isolated scandium adatom on an unsupported 2H-MoTe2 monolayer; rev-vdW-DF2 (remark: the same atoms are lower as another defect; not checked against measurements); E_f^0 referenced to hcp scandium: 2.38 eV
boron nitride (BN) (F-43m, No. 216), Mg_B-H_i, charge +1, spin 1/2, about Cs symmetry, nucleus: Mg with 4 N at 1.83 to 1.86 Å, part of the defect, 1.86 Å from the atom with the most spin; HSE06 (remark: probably depends on the cell's size); ²⁵Mg nuclear quadrupole coupling constant: -12.6 MHz; η_Q: 0.40; spin density integrated over the atom's Voronoi cell: 0.021 electrons; s-projected spin magnetization within the atom's PAW sphere: -0.004 electrons; p-orbital spin population in the atom's PAW sphere: 0.013 electrons; d-projected spin magnetization within the atom's PAW sphere: 0.009 electrons